Bi6SnIn8 (space group R-3) | r2SCAN+rVV10 | In-5s N(EF) per eV per In atom 0.16 | In-5p N(EF) per eV per In atom 0.26 | Sn-5s N(EF) per eV per Sn atom 0.070 | Sn-5p N(EF) per eV per Sn atom 0.54 | Bi-6s N(EF) per eV per Bi atom 0.050 | Bi-6p N(EF) per eV per Bi atom 0.35
Sr2MgCu3Ga4 (space group P-4m2) | DFT-r2SCAN | interband contribution to ε2 at 0.5 eV 71 | interband contribution to ε2 at 0.75 eV 40 | interband contribution to ε2 at 1 eV 27 | interband contribution to ε2 at 1.25 eV 20 | interband contribution to ε2 at 1.5 eV 22 | interband contribution to ε2 at 2 eV 11
SnAu8Mg2 (space group Immm), 119Sn Mössbauer parameters | DFT-r2SCAN | tin isomer shift referenced to SnO2 or CaSnO3 1.77 mm/s | Sn quadrupole splitting -1.23 mm/s | tin electric field gradient (Vzz) 14.6 ×10²¹ V/m² | EFG asymmetry parameter η at the Sn site 0.32
Ba12FeSi3S20 (space group Pm) | r2SCAN+rVV10 | computed smallest direct gap 0.45 eV
HfCrNaO4 (space group Imma) | r2SCAN+U | mean atomic volume 12 Å³/atom
Pu3Fr2S6 (space group C2/m) | r2SCAN+rVV10 | DOS at EF with SOC 0.82 per eV per atom
AuPtF6 (space group P-1) | DFT-r2SCAN | C11 49.8 GPa | C12 24.5 GPa | C13 28.4 GPa | C22 56.4 GPa | C23 39.8 GPa | C33 65.8 GPa
Zn4Y2LaSi4 (space group Immm) | DFT-r2SCAN | La-5d N(EF) per eV per La atom 0.58 | La-4f N(EF) per eV per La atom 0.056 | Y-4d N(EF) per eV per Y atom 0.58 | Zn-3d N(EF) per eV per Zn atom 0.013 | Si-3p N(EF) per eV per Si atom 0.16
Sr3P2F (space group C2/c) | r2SCAN+rVV10 | avg. Bader charge (Sr) 1.46 e | avg. Bader charge (P) -1.74 e | avg. Bader charge (F) -0.89 e
RuHf2Si2 (space group C2/m) | DFT-r2SCAN | ruthenium electric field gradient (Vzz) 4.56 ×10²¹ V/m² | EFG asymmetry parameter η at the Ru site 0.10 | abs(CQ) for Ru 50.7 MHz | highest nuclear quadrupole resonance frequency of ruthenium 15.2 MHz
Tm3SmNa4Te8 (space group R-3m) | r2SCAN+rVV10 | mean atomic volume 31 Å³/atom
Mn3Sr8N8 (space group C2/m) | DFT-r2SCAN | ⟨V_Bader⟩(Sr) 19.1 Å³ | ⟨V_Bader⟩(Mn) 20.4 Å³ | ⟨V_Bader⟩(N) 18.8 Å³